1. K3B6O10Cl (space group #160): r2SCAN mean on site force constant (K) 43 N/m, mean on site force constant (B) 598 N/m, mean on site force constant (O) 443 N/m, mean on site force constant (Cl) 21 N/m